DFT results

| crystal | symmetry | method | magnitude of the spin contribution to the iron magnetic moment in the presence of SOC [μ_B] |
|---|---|---|---|
| F6FeIRb2 | I4/mmm | r2SCAN+U | 4.01 |